First-principles data

We ran LAK on r2SCAN geometries on an O atom (bonded to 3 In; 3.10 Å from the defect) at an O vacancy (charge 0; the missing O was bonded to 4 In; nearest metals In at 2.0 Å, In at 2.0 Å, In at 2.4 Å, In at 2.7 Å and In at 4.0 Å) in a-In2O3 (remark: such values missed their lab check; a learned potential made the glass; it may ionize in a larger cell) and found that its NQCC C_Q for ¹⁷O is 4.20 MHz.

We ran r2SCAN+rVV10//rev-vdW-DF2 on Ru(cyclo[CH2CHCHCHCHCH]) adsorbed on Al-terminated RuAl(100) (remark: the same calculation in rev-vdW-DF2 missed its lab check) and found that its ΔE_f (vs. Ru(s), CH4(g), H2(g)) is 6.81 eV.

When a freestanding 1.07-nm-thick (001)-oriented thin film of orthorhombic TiSi2 (Fddd, #70) (a < b < c setting, 5 atomic layers thick, ordered F adlayer on the top surface at 5.1 atoms/nm², T = 300 K, transport along [100]) is calculated with r²SCAN (remark: not checked against measurements), the ballistic conductance per unit width G/W is 5.29 G₀/nm, the ballistic conductance normalised to cross-sectional area is 0.385 ×10¹⁵ S/m², the Sharvin conductance per unit area relative to the bulk value is 0.575 and the bulk-normalized conductivity (CRTA, same τ as bulk) is 0.390.

When the tetragonal P42/nmc phase of Hf0.5Zr0.5O2 with 1.56% of the O sublattice left vacant without charge compensation (epitaxial constraint: polar phase (001), biaxial strain -2%, orientation of lowest energy for this phase, 1 SQS, Hf16Zr16O63) is calculated with r2SCAN+rVV10 (remark: this method missed its lab check; functionals disagree widely), the one third of the trace of the static dielectric tensor at fixed strain is 58.2, the mechanically clamped static dielectric constant in the film's thickness direction, with the fourfold axis in that direction is 17.5, the smallest principal component of the clamped static dielectric tensor is 17.5, the intermediate principal value of the clamped static dielectric tensor is 66.8 and the largest principal static dielectric constant at fixed strain is 90.4.

We ran r²SCAN on a Ru atom occupying a Ga lattice site (Ru_Ga) in CuAu-ordered Ga0.5Al0.5As (P-4m2, #115) (chemically ordered alloy) and found that its nearest-neighbour Ru–As distance, charge state -2 is 2.43 angstrom and its off-center distance of the Ru dopant, charge state -2 is 0.01 angstrom.

We ran r2SCAN+rVV10//rev-vdW-DF2 on the reaction tmeda* → CH3N(CH3)CH2CHN(CH3)CH3* + H* on Co(0001) (tmeda: tetramethylethylenediamine) (remark: the same calculation in rev-vdW-DF2 missed its lab check) and found that its activation energy (E_a) relative to the adsorbed reactant state is 0.74 eV and its E_a,app (from the gas-phase reactant) is -1.05 eV.

When the gas-phase dissociative ionization e⁻ + TaCl4(OMe) → TaCl3(OMe)⁺ + Cl + 2 e⁻ is calculated with PBE0-D3(BJ)//ωB97X-D3(BJ) (remark: not checked against measurements), the thermodynamic threshold energy at 0 K is 10.30 eV.

When the gas-phase dissociation B(OiPr)3 → B(OiPr)2 + OiPr is calculated with PBE0-D3(BJ)//ωB97X-D3(BJ) (remark: not checked against measurements), the bond dissociation energy (BDE) at 0 K is 5.58 eV.

When Fe on Si's site in alpha-quartz SiO2 (P3221) (in the growth that favours it most, with chemical potentials relative to the elements of -2.59 eV for Fe and -6.86 eV for Si) is calculated with r2SCAN with HSE06 band edges (remark: not checked against measurements), the formation energy E_f of the defect with charge +2 for a Fermi level at the top of the valence band is 1.15 eV, the formation energy E_f of the defect with charge +1 for a Fermi level at the top of the valence band is 0.97 eV, the formation energy E_f of the defect with charge 0 for a Fermi level at the top of the valence band is 2.15 eV, the formation energy E_f of the defect with charge -1 for a Fermi level at the top of the valence band is 5.07 eV and the E_form (E_F at midgap) is 1.17 eV.

When Co migration by the vacancy mechanism in Ti2AlC (P63/mmc) (on Al's site, paired with a vacancy of Al) is calculated with RPBE on r2SCAN geometries (remark: the same calculation in r2SCAN missed its lab check; a lower path may be missing), the extrinsic diffusion activation energy (fixed vacancy concentration) is 0.61 eV.

We ran HSE06 on interstitial C in HfZrO4 (Pc) (an ordered alloy, in the lowest form on its migration path) (remark: a rival form or path lies close; not checked against measurements) and found that its relaxation volume for q = -2, E_F at the VBM is 11.2 Å³ and its relaxation volume ΔV_rel of the -2 charge state, Fermi energy at the conduction band edge is 7.7 Å³.

When the wet-etch step in which aqueous HF2⁻ breaks the Nb-O bond of the Nb2O5 cluster model NbO(OH)2-ONbO(OH)2 (3 additional explicit waters, etchant concentration 1 mol/L, via initial coordination of the entering group to the metal) is calculated with ωB97M-V/C-PCM//B3LYP-D4 (remark: this method missed its lab check; includes the metal's uptake of water; the metal may hold too few waters; forms with a further bridge, which can be much lower, were left out), the Gibbs free energy change at 25 °C on going from the separated reactants to transition state 4 (breaking of the Nb-O bond) is -62.9 kJ/mol and the G(product complex) − G(separated reactants) at 25 °C is -73.5 kJ/mol.

When a rhodium adatom on ruthenium (0001) is calculated with r2SCAN+rVV10, the nearest-neighbour distance to Ru at the saddle point for the most facile hop is 2.41 angstrom, the adatom height at the transition state of the easiest hop, relative to the clean surface's outermost atom is 1.95 angstrom, the Bader charge at the saddle point of the lowest-barrier hop is -0.13 e and the magnitude of the adatom's Hirshfeld spin moment at the transition state of the lowest-barrier hop is 0.93 Bohr magnetons.

When the aqueous cleavage of the Si-N bond of Si(NHSiH3)F2-NHSiH3 (a cluster model of silicon nitride) by HF with H3O⁺ (3 further explicit waters, etchant at 1 mol/L, its parts already together, associative path) is calculated with PBE0-D3(BJ)/SMD//B3LYP-D4 (remark: this method missed its lab check; ωB97M-V's Si-N barriers are far below those from measured etch rates), the ΔG‡(25 °C, largest rise from reactants or any earlier minimum) is 48.3 kJ/mol and the decadic logarithm of the Eyring–Polanyi rate per bond in s⁻¹ at 25 °C with the pre-formed etchant complex at 1 mol dm⁻³ is 4.3.

When a 2H-filled V_O in a-InGaZnO4 (cooled at 3 K/ps) (avg. over sites) is calculated with HSE06 (remark: a learned potential made the glass; not checked against measurements; the RPA puts such levels lower in energy), the (2+/0) thermodynamic transition level below the conduction band edge is -0.52 eV and the E_c − E(+2/0), both charge states taken after any downhill hop is -0.46 eV.

We ran LAK on r2SCAN geometries on an O atom (bonded to 3 In and 1 Ga at 1.85 to 2.23 Å) in amorphous phase of In-Ga-Zn-O with 10:1:1 cation stoichiometry (defect-free quenched configuration #4) (remark: such values missed their lab check; a learned potential made the glass) and found that its NQCC C_Q for ¹⁷O is 1.96 MHz.